Computed values

[r²SCAN] ScTe [P63/mmc]: density of states within about 0.4 eV of the Fermi level = 0.664 states/eV per atom
[GGA-PBEsol] monoclinic GaIn₃GeTe₅ [C2, monoclinic], As_Te (site 5 of 5), 1/15 substitution: density of states within about 0.4 eV of the Fermi level = 0.382 states/eV per atom
[r²SCAN] Sn₂GeTe₅Se, two-dimensional (2D) nanosheet: density of states within about 0.4 eV of the Fermi level = 0.455 states/eV per atom
[r²SCAN+rVV10] monoclinic ReW₆ [C2/m, monoclinic], vanadium substituting for tungsten (next to 2 Re and 6 W), doped with 4.17% vanadium: density of states within about 0.4 eV of the Fermi level = 0.550 states/eV per atom